[evGW0 from r²SCAN] YAlTe3 (space group #62): least direct gap by evGW0 = 2.07 eV
[r²SCAN+rVV10 with HSE06 band edges] Fm-3m Cs2TeCl6(110)/R-3m CdCN2(01-12): valence offset (film less substrate) = -1.51 eV, conduction offset (film less substrate) = -1.91 eV
[r²SCAN+rVV10 with HSE06 band edges] P212121 KAs(001) on I-42d CuGaS2(110): valence offset (film less substrate) = 1.87 eV, conduction offset (film less substrate) = 1.03 eV
[r²SCAN+rVV10] Pm-3m ScF3(110) deposited on Fddd Ag2SO4(011): work of separation = 0.939 J/m², shortest distance across = 2.12 Å, interface dipole = 2.52 eV
[r²SCAN+rVV10] Im-3m Li(100) deposited on I4/mmm HfH2(112), lattice match 4: work of separation = 1.62 J/m², shortest distance across = 1.82 Å, contact potential = -0.330 eV
[r²SCAN+rVV10] P6_3mc InN(11-20) deposited on Pna2_1 BiInO3(110): work of separation = 1.27 J/m², shortest distance across = 2.09 Å, interface dipole = -0.0412 eV
[r²SCAN+rVV10] Pm-3m MgAg(100) deposited on Pm-3n Mo3Ga(100): work of separation = 2.72 J/m², shortest distance across = 2.54 Å, contact potential = -0.486 eV
[r²SCAN+rVV10 with HSE06 band edges] Pna21 BiInO3(110) on Pnma CsPbBr3(010): valence offset (film less substrate) = -2.48 eV, conduction offset (film less substrate) = -0.312 eV
[r²SCAN+rVV10] TaN-terminated ε-Fe2N-type Ta2N(10−11)–Os(0001) interface: work of separation = 3.59 J/m², work of adhesion (at most twice the metal's surface energy) = 3.59 J/m², contact angle = 90.8 degrees, spacing = 2.09 Å
[r²SCAN] Lu contact on AlSb(001): interface energy = -1.38 J/m²
[r²SCAN+rVV10] Fm-3m HoAs(100) on F-43m HfPdSn(100): shortest distance across = 2.61 Å, interface dipole = -0.115 eV
[r²SCAN+rVV10] F-43m CdSe(110) deposited on Pca2_1 ZrO2(110): work of separation = 0.765 J/m², shortest distance across = 2.16 Å, interface dipole = 1.15 eV
[r²SCAN+rVV10 with HSE06 band edges] Pm-3m BaZrO3(110)/P4_2/nmc ZrO2(100), lattice match 2: valence offset (film less substrate) = 0.0376 eV, conduction offset (film less substrate) = -0.976 eV
[r²SCAN+rVV10 with HSE06 band edges] Fm-3m Cs2TeBr6(100) on F-43m GaAs(100), fit 3: valence offset (film less substrate) = -2.09 eV, conduction offset (film less substrate) = -0.961 eV
[r²SCAN+rVV10 with HSE06 band edges] Fm-3m Ca(111) contact on P-3m1 CaZn2P2(0001) (remark: this method failed a lab check: a barrier's change between two metals on one substrate): electron barrier = 0.776 eV, hole barrier = 0.721 eV
[r²SCAN+rVV10] P6_3/mmc V2AlC(0001) deposited on P6_3/mmc LiO(11-20) (remark: this method failed a lab check: work of separation): work of separation = 7.23 J/m²
[r²SCAN] Zr2IrZn (space group #225): net moment = 0.00 μB/atom
[r²SCAN+rVV10] R-3m LiCoO2(10-14) on Fm-3m CaTe(100): work of separation = 0.647 J/m², shortest distance across = 2.36 Å, interface dipole = -0.0773 eV
[HSE06 + spin-orbit coupling] ZnxCd1−xTe (x = 0.625)/Hg0.3125Zn0.4375Cd0.125Mg0.125Te, coherently strained to (001)-oriented Zn0.75Cd0.25Te: electron barrier from the first layer into the second = -0.419 eV, hole barrier from the first layer into the second = -0.116 eV, theoretical first layer's gap = 1.62 eV, theoretical second layer's gap = 1.09 eV
[GGA-PBEsol] Co3InSn2 (space group P6/mmm): bulk modulus = 140 GPa
[r²SCAN+rVV10 with HSE06 band edges] I4/mmm Ca4As2O(001)/Fd-3m Ge(100): valence offset (film less substrate) = -0.976 eV, conduction offset (film less substrate) = 0.212 eV
[r²SCAN+rVV10 with HSE06 band edges] R32 Ni3S2(01-12) contact on Cmcm KCuO2(110) (remark: this method failed a lab check: a barrier's change between two metals on one substrate): electron barrier = 0.542 eV, hole barrier = 2.40 eV
[r²SCAN+rVV10 with HSE06 band edges] WSeS on Bi2Se3 (remark: this method failed a lab check: barrier for holes): hole barrier from the lower sheet into the upper = -0.391 eV
[r²SCAN+rVV10] Fd-3m ZnAl2O4(100) deposited on Pa-3 PtP2(100): work of separation = 2.51 J/m², shortest distance across = 1.62 Å, interface dipole = 0.263 eV
[r²SCAN+rVV10 with HSE06 band edges] P4/mmm TiAl(101) on P-3m1 SrMg2As2(0001) (remark: this method failed a lab check: a barrier's change between two metals on one substrate): electron barrier = 0.445 eV, hole barrier = 1.41 eV
[r²SCAN+rVV10] Fm-3m NbN(100) on R3m GeTe(11-20) (remark: this method failed a lab check: work of separation): work of separation = 1.02 J/m²
[r²SCAN+rVV10] P6_3/mmc Mg(0001) deposited on I-42m Cu2CdGeSe4(001) (remark: this method failed a lab check: work of separation): work of separation = 1.05 J/m²
[r²SCAN+rVV10] Pm-3m SrHg(100) deposited on I-42d CdSiAs2(101): shortest distance across = 2.94 Å, interface dipole = -1.10 eV
[r²SCAN+rVV10] C2/m NbSb2(10-1) on I4/mmm Pt2Si(101): work of separation = 1.52 J/m², shortest distance across = 2.53 Å, contact potential = -0.286 eV
[a dielectric-dependent hybrid + spin-orbit coupling] KxAg1−xTaO3 (x = 0.5)/SrSnO3, coherently strained to (001)-oriented CaSnO3: hole barrier from the first layer into the second = 0.778 eV, theoretical first layer's gap = 3.59 eV, theoretical second layer's gap = 4.52 eV
[r²SCAN+rVV10 with HSE06 band edges] Pnma Sr2Sn(100) on C2/c Ta2O5(100): valence offset (film less substrate) = 4.56 eV, conduction offset (film less substrate) = 0.402 eV
[r²SCAN+rVV10 with HSE06 band edges] Os(0001)/1L HfS2 junction (remark: this method failed a lab check: a barrier's change between two contacts, against spectra): electron barrier = 0.423 eV, hole barrier = 1.63 eV